Computed values

crystal & symmetry & functional & formation energy per atom [eV per atom] \\
\hline
Y$_2$CoIr$_2$Rh & C2/m & RPA@r2SCAN & -0.69 \\